| crystal | case | functional | remark | transition level above valence band of Si0.75Ge0.25 (0/-1) [eV] |
|---|---|---|---|---|
| V_Ge center in the near-interface region of SiO2-on-Si0.75Ge0.25(110) with Si0.75Ge0.25 strained in plane to Si | 2.8 Å into the Si0.75Ge0.25 from interface 1, at a site bonded to 4 Si | r²SCAN | one site in one model; includes a wider rearrangement of the stack; not converged with the cell's size; the same calculation in HSE06 missed its lab check | 0.25 |